Computed values

Stillinger-Weber (force field) run on Cd2Hg2S3Se [#156] finished: lowest optical phonon at the zone centre (negative if imaginary) = 40.29 cm⁻¹
DFT (LDA) run on VSn3S7Se [#156] finished: net moment = 0.09 μB per atom
DFT (r2SCAN) run on hcp La [P63/mmc], +3% biaxial strain in the (0001) plane, other dimensions held (remark: doubtful) finished: mean Fermi velocity = 4.238 10⁵ m/s
DFT (PBEsol) run on HfTiNbN3 [#107], under uniaxial strain of +0.5% in the [110] direction finished: volume = 10.6 Å³ per atom
DFT (PBEsol) run on TiNb3 [#10] finished: density = 7.890 g/cm³, mean distance to the nearest neighbour = 2.795 Å, lattice constant a = 2.809 Å, lattice constant b = 4.569 Å, lattice constant c = 5.431 Å, β of the conventional cell = 99.56 °
DFT (LDA) run on AlSb [F-43m], -3% biaxial strain in the (001) plane finished: lowest optical phonon at the zone centre (negative if imaginary) = 323.7 cm⁻¹, mean electronic relative permittivity = 11.69, long-wavelength refractive index (mean over directions) = 3.418 [measured: unstrained AlSb (F-43m): refractive index = 3.445 (at 1100 nm, 300 K, transmission and reflectance); unstrained AlSb (zincblende, F-43m): electronic permittivity = 10.24 (from refractive index)]
DFT (PBE) run on fluorite-type SiO2 [Fm-3m] finished: energy relative to the P6222 structure = 1251 meV/atom
DFT (PBEsol) run on GeSO3 [#11] (remark: doubtful) finished: hole mass (harmonic mean over directions) = 1.542 m_e
SevenNet-l3i5 (machine-learned potential) run on Hf2PtNiSi2 [#11] finished: volume = 15.5 Å³ per atom
DFT (LDA) run on AgCuSn [#139], under uniaxial strain of -1.2% in the [110] direction finished: density of states within about 0.2 eV of the Fermi level = 0.313 states/eV per atom
DFT (PBE) run on ZrTi2N3 [#139], -1% (001) biaxial strain finished: volume = 10.4 Å³ per atom
SevenNet-l3i5 (machine-learned potential) run on TaRu2Ag [#225] finished: bulk modulus = 232 GPa
DFT (PBEsol) run on Ga4PAs3 [Pc] finished: density = 5.047 g/cm³, mean distance to the nearest neighbour = 2.401 Å, lattice constant a = 6.857 Å, lattice constant b = 7.933 Å, lattice constant c = 6.856 Å, β of the conventional cell = 109.4 °
PET-OMat-S (machine-learned potential) run on RuNiSi4 [#123] (remark: without LO-TO splitting) finished: top optical phonon = 372 cm⁻¹
DFT (PBE) run on WMo4Re12Mn12 [#217] finished: net moment = 0.00 μB per atom
DFT (r2SCAN) run on Au2PdInSn4 [#10], +1.5% (001) biaxial strain finished: lattice constant a = 5.673 Å, lattice constant b = 4.435 Å, lattice constant c = 7.631 Å, density = 9.436 g/cm³, mean distance to the nearest neighbour = 2.775 Å, shortest distance from Pd to its first shell of neighbours = 2.706 Å